## KNaBi<sub>2</sub>Ti<sub>4</sub>O<sub>12</sub> (Amm2, No. 38)
r2SCAN + spin-orbit coupling results
spin-splitting energy ΔE (VB): 0.00 meV
conduction-band spin splitting Δ<sub>c</sub>: 22 meV
spin-splitting coefficient α for conduction electrons: 0.33 eV Å

## Na<sub>2</sub>AgCuF<sub>8</sub> (P-1, No. 2)
r2SCAN + spin-orbit coupling results
spin-splitting energy ΔE (VB): 0.00 meV
k-linear spin-splitting coefficient of the valence band: 0.00 eV Å
conduction-band spin splitting Δ<sub>c</sub>: 0.00 meV
spin-splitting coefficient α for conduction electrons: 0.00 eV Å

## CsAlP2Se2S5 (C2)
r2SCAN + spin-orbit coupling results
spin-splitting energy ΔE (VB): 38 meV
conduction-band spin splitting Δ<sub>c</sub>: 0.00 meV
spin-splitting coefficient α for conduction electrons: 0.18 eV Å

## orthorhombic PdCs2I2Cl2 (Cmmm)
r2SCAN + spin-orbit coupling results
spin-splitting energy ΔE (VB): 0.00 meV
k-linear spin-splitting coefficient of the valence band: 0.00 eV Å
conduction-band spin splitting Δ<sub>c</sub>: 0.00 meV
spin-splitting coefficient α for conduction electrons: 0.00 eV Å

## LiInCl<sub>4</sub> (C2/m, No. 12)
r2SCAN + spin-orbit coupling results
spin-splitting energy ΔE (VB): 0.00 meV
k-linear spin-splitting coefficient of the valence band: 0.00 eV Å
conduction-band spin splitting Δ<sub>c</sub>: 0.00 meV
spin-splitting coefficient α for conduction electrons: 0.00 eV Å

## Na<sub>2</sub>HgOBr<sub>2</sub> (Cmcm, No. 63)
r2SCAN + spin-orbit coupling results
spin-splitting energy ΔE (VB): 0.00 meV
k-linear spin-splitting coefficient of the valence band: 0.00 eV Å
conduction-band spin splitting Δ<sub>c</sub>: 0.00 meV
spin-splitting coefficient α for conduction electrons: 0.00 eV Å

## InAlSe<sub>2</sub> (C2/c, No. 15)
r2SCAN + spin-orbit coupling results
spin-splitting energy ΔE (VB): 0.00 meV
k-linear spin-splitting coefficient of the valence band: 0.00 eV Å
conduction-band spin splitting Δ<sub>c</sub>: 0.00 meV
spin-splitting coefficient α for conduction electrons: 0.00 eV Å

## 1T-ZrS2 (P-3m1)
r2SCAN + spin-orbit coupling results
spin-splitting energy ΔE (VB): 0.00 meV
k-linear spin-splitting coefficient of the valence band: 0.00 eV Å
conduction-band spin splitting Δ<sub>c</sub>: 0.00 meV
spin-splitting coefficient α for conduction electrons: 0.00 eV Å

## Cs<sub>2</sub>PbThS<sub>4</sub> (P2/m, No. 10)
r2SCAN + spin-orbit coupling results
spin-splitting energy ΔE (VB): 0.00 meV
k-linear spin-splitting coefficient of the valence band: 0.00 eV Å
conduction-band spin splitting Δ<sub>c</sub>: 0.00 meV
spin-splitting coefficient α for conduction electrons: 0.00 eV Å

## RbTaWO6 (Imma)
r2SCAN + spin-orbit coupling results
spin-splitting energy ΔE (VB): 0.00 meV
k-linear spin-splitting coefficient of the valence band: 0.00 eV Å
conduction-band spin splitting Δ<sub>c</sub>: 0.00 meV
spin-splitting coefficient α for conduction electrons: 0.00 eV Å

## KNaSnS<sub>3</sub> (Cmcm, No. 63)
r2SCAN + spin-orbit coupling results
spin-splitting energy ΔE (VB): 0.00 meV
k-linear spin-splitting coefficient of the valence band: 0.00 eV Å
conduction-band spin splitting Δ<sub>c</sub>: 0.00 meV
spin-splitting coefficient α for conduction electrons: 0.00 eV Å

## Cs<sub>2</sub>TlRhBr<sub>6</sub> (Fm-3m, No. 225)
r2SCAN + spin-orbit coupling results
spin-splitting energy ΔE (VB): 0.00 meV
k-linear spin-splitting coefficient of the valence band: 0.00 eV Å
conduction-band spin splitting Δ<sub>c</sub>: 0.00 meV
spin-splitting coefficient α for conduction electrons: 0.00 eV Å

## Ca<sub>2</sub>LaTaO<sub>6</sub> (C2/m, No. 12)
r2SCAN + spin-orbit coupling results
spin-splitting energy ΔE (VB): 0.00 meV
k-linear spin-splitting coefficient of the valence band: 0.00 eV Å
conduction-band spin splitting Δ<sub>c</sub>: 0.00 meV
spin-splitting coefficient α for conduction electrons: 0.00 eV Å

## BaSrYBiO<sub>6</sub> (P222, No. 16)
r2SCAN + spin-orbit coupling results
spin-splitting energy ΔE (VB): 0.00 meV
conduction-band spin splitting Δ<sub>c</sub>: 0.00 meV

## BaY<sub>2</sub>Se<sub>4</sub> (Pnma, No. 62)
r2SCAN + spin-orbit coupling results
spin-splitting energy ΔE (VB): 0.00 meV
k-linear spin-splitting coefficient of the valence band: 0.00 eV Å
conduction-band spin splitting Δ<sub>c</sub>: 0.00 meV
spin-splitting coefficient α for conduction electrons: 0.00 eV Å

## V<sub>2</sub>O<sub>5</sub> (P2<sub>1</sub>/c, No. 14)
r2SCAN + spin-orbit coupling results
spin-splitting energy ΔE (VB): 0.00 meV
k-linear spin-splitting coefficient of the valence band: 0.00 eV Å
conduction-band spin splitting Δ<sub>c</sub>: 0.00 meV
spin-splitting coefficient α for conduction electrons: 0.00 eV Å

## Sc<sub>2</sub>OSe<sub>2</sub> (C2/m, No. 12)
r2SCAN + spin-orbit coupling results
spin-splitting energy ΔE (VB): 0.00 meV
k-linear spin-splitting coefficient of the valence band: 0.00 eV Å
conduction-band spin splitting Δ<sub>c</sub>: 0.00 meV
spin-splitting coefficient α for conduction electrons: 0.00 eV Å

## K<sub>2</sub>PdO<sub>2</sub> (Immm, No. 71)
r2SCAN + spin-orbit coupling results
spin-splitting energy ΔE (VB): 0.00 meV
k-linear spin-splitting coefficient of the valence band: 0.00 eV Å
conduction-band spin splitting Δ<sub>c</sub>: 0.00 meV
spin-splitting coefficient α for conduction electrons: 0.00 eV Å

## Rb<sub>3</sub>Th<sub>2</sub>NpN<sub>6</sub> (C2/m, No. 12)
r2SCAN + spin-orbit coupling results
spin-splitting energy ΔE (VB): 0.00 meV
k-linear spin-splitting coefficient of the valence band: 0.00 eV Å
conduction-band spin splitting Δ<sub>c</sub>: 0.00 meV
spin-splitting coefficient α for conduction electrons: 0.00 eV Å

## Ba<sub>3</sub>SbP (P2<sub>1</sub>/c, No. 14)
r2SCAN + spin-orbit coupling results
spin-splitting energy ΔE (VB): 0.00 meV
k-linear spin-splitting coefficient of the valence band: 0.00 eV Å
conduction-band spin splitting Δ<sub>c</sub>: 0.00 meV
spin-splitting coefficient α for conduction electrons: 0.00 eV Å

## In<sub>2</sub>TeSe (P-6m2, No. 187)
r2SCAN + spin-orbit coupling results
spin-splitting energy ΔE (VB): 0.00 meV
conduction-band spin splitting Δ<sub>c</sub>: 0.00 meV

## Mg<sub>7</sub>(HAsO<sub>4</sub>)<sub>4</sub>(AsO<sub>4</sub>)<sub>2</sub> (P-1, No. 2)
r2SCAN + spin-orbit coupling results
spin-splitting energy ΔE (VB): 0.00 meV
k-linear spin-splitting coefficient of the valence band: 0.00 eV Å
conduction-band spin splitting Δ<sub>c</sub>: 0.00 meV
spin-splitting coefficient α for conduction electrons: 0.00 eV Å

## BaAg2SiTeS3 (Cm)
r2SCAN + spin-orbit coupling results
spin-splitting energy ΔE (VB): 0.00 meV
k-linear spin-splitting coefficient of the valence band: 0.15 eV Å
conduction-band spin splitting Δ<sub>c</sub>: 0.00 meV

## AcGaZrO5 (C2/c)
r2SCAN + spin-orbit coupling results
spin-splitting energy ΔE (VB): 0.00 meV
k-linear spin-splitting coefficient of the valence band: 0.00 eV Å
conduction-band spin splitting Δ<sub>c</sub>: 0.00 meV
spin-splitting coefficient α for conduction electrons: 0.00 eV Å

## Fr<sub>2</sub>B<sub>12</sub>H<sub>12</sub> (Fm-3, No. 202)
r2SCAN + spin-orbit coupling results
spin-splitting energy ΔE (VB): 0.00 meV
k-linear spin-splitting coefficient of the valence band: 0.00 eV Å
conduction-band spin splitting Δ<sub>c</sub>: 0.00 meV
spin-splitting coefficient α for conduction electrons: 0.00 eV Å

## LaCdAsO (P4/nmm, No. 129)
r2SCAN + spin-orbit coupling results
spin-splitting energy ΔE (VB): 0.00 meV
k-linear spin-splitting coefficient of the valence band: 0.00 eV Å
conduction-band spin splitting Δ<sub>c</sub>: 0.00 meV
spin-splitting coefficient α for conduction electrons: 0.00 eV Å

## C<sub>7</sub>H<sub>9</sub>BrCuN (C2/c, No. 15)
r2SCAN + spin-orbit coupling results
spin-splitting energy ΔE (VB): 0.00 meV
k-linear spin-splitting coefficient of the valence band: 0.00 eV Å
conduction-band spin splitting Δ<sub>c</sub>: 0.00 meV
spin-splitting coefficient α for conduction electrons: 0.00 eV Å

## CaGaO<sub>2</sub>Br (C2/m, No. 12)
r2SCAN + spin-orbit coupling results
spin-splitting energy ΔE (VB): 0.00 meV
k-linear spin-splitting coefficient of the valence band: 0.00 eV Å
conduction-band spin splitting Δ<sub>c</sub>: 0.00 meV
spin-splitting coefficient α for conduction electrons: 0.00 eV Å

## Cd(HSO<sub>4</sub>)<sub>2</sub> (P2<sub>1</sub>/c, No. 14)
r2SCAN + spin-orbit coupling results
spin-splitting energy ΔE (VB): 0.00 meV
k-linear spin-splitting coefficient of the valence band: 0.00 eV Å
conduction-band spin splitting Δ<sub>c</sub>: 0.00 meV
spin-splitting coefficient α for conduction electrons: 0.00 eV Å

## Ra2BrCl3 (P-4m2)
r2SCAN + spin-orbit coupling results
spin-splitting energy ΔE (VB): 2 meV
k-linear spin-splitting coefficient of the valence band: 0.08 eV Å
conduction-band spin splitting Δ<sub>c</sub>: 0.00 meV

## C<sub>6</sub>H<sub>6</sub>ClN<sub>3</sub> (P2<sub>1</sub>/c, No. 14)
r2SCAN + spin-orbit coupling results
spin-splitting energy ΔE (VB): 0.00 meV
k-linear spin-splitting coefficient of the valence band: 0.00 eV Å
conduction-band spin splitting Δ<sub>c</sub>: 0.00 meV
spin-splitting coefficient α for conduction electrons: 0.00 eV Å

## CuAlTe2 (Pm)
r2SCAN + spin-orbit coupling results
spin-splitting energy ΔE (VB): 0.00 meV
k-linear spin-splitting coefficient of the valence band: 0.15 eV Å
conduction-band spin splitting Δ<sub>c</sub>: 4 meV
spin-splitting coefficient α for conduction electrons: 0.14 eV Å